* Cl on O's site in amorphous Ga-Zn oxide (Ga:Zn = 1:5), at an O site originally bonded to Zn at 1.90 Å, Zn at 1.95 Å, Zn at 1.99 Å, Zn at 2.06 Å: DFT-HSE06 (remark: a learned potential made the glass; not checked against measurements; one site in one model; includes a lasting rearrangement of the glass) transition level ε(+/-) measured down from the CBM -0.53 eV
* OH-terminated amorphous InGaZnO4 (6.9 OH nm⁻²), Si atom (bonded to 3 C, and to O of the surface) of intact adsorbed SiMe3Cl, coverage 0.86 per nm²: r2SCAN+rVV10 (remark: one small patch, and a learned potential made the glass; the surface is metastable, as it has a lower form; partly dissociated, with a bond stretched by over 18%; at best metastable, as a reacted form is lower) bond distance R(Si–C) 1.87 Å, distance from adsorbate Si to the bonded surface O atom 1.86 Å, vertical position with respect to the top non-H surface atom prior to adsorption 0.7 Å
* amorphous InGaO_x (In/Ga = 1/1), In atom (bonded to 6 O; to 5 O without the defect; 2.61 Å from the defect) at an O vacancy (charge +2; the missing O was bonded to 2 In and 1 Ga; nearest metals In at 2.1 Å, Ga at 2.5 Å, In at 2.6 Å, In at 3.2 Å and In at 3.3 Å): LAK on r2SCAN geometries (remark: such values missed their lab check, which had only other elements; a learned potential made the glass; includes a lasting rearrangement of the glass) nuclear quadrupole interaction constant C_Q(¹¹⁵In) 182 MHz
* near-interface V_O, amorphous HfO2 on 1L WSe2, 2.0 Å into the amorphous HfO2 from interface 1, total charge 0, reaction: the O vacancy + H2 → 2 H on its cations: HISS (remark: one path at one site in one model; the start was held apart, and is no minimum; the H2 is bound to the site; not checked against measurements) E_IS relative to neutral site + H2(g) 0.07 eV
* gaseous IrBr(CO), name: bromo(carbonyl)iridium: B2GP-PLYP-D3(BJ)//ωB97X-D3(BJ) (remark: the singlet is spin-contaminated, so the true gap is probably about twice this) triplet-to-singlet electronic energy change 0.26 eV
* cubic B1 N1 (F-43m), interstitial copper atom (Cu_i), charge -1, no free-carrier scattering: HSE06 (partly with r2SCAN force constants) + T-matrix and Boltzmann transport (remark: the same calculation in r2SCAN missed its lab check on dopants that give free carriers; the defect's scattering is probably a little low; from a small supercell, whose images affect the defect strongly) lattice thermal conductivity at 300 K for a defect concentration of 1 × 10¹⁷ cm⁻³ 897 W/(m K), lattice thermal conductivity at 300 K for a defect concentration of 1 × 10¹⁸ cm⁻³ 843 W/(m K), lattice thermal conductivity κ_l (300 K, 1e19 defects/cm³) 617 W/(m K), phononic thermal conductivity at 300 K with 1 × 10²⁰ defects per cubic centimeter 259 W/(m K)
* orthorhombic Ni1 Si1 (Pnma), diffusion of interstitial sulfur, at rest S takes a site of Ni and pushes that atom out: RPBE on rescaled r2SCAN geometries (remark: not checked against measurements; the small cell strains the saddle, raising its energy; an unconverged hop may be higher; a lower path may have been missed) migration barrier for 3D diffusion without ZPE correction 1.37 eV, 3D diffusion barrier with r2SCAN zero-point correction 1.36 eV
* gaseous MnCp(CO)2(NMe3): ωB97M-V//PBE0-D3(BJ) spin multiplicity of the lowest-energy spin state 1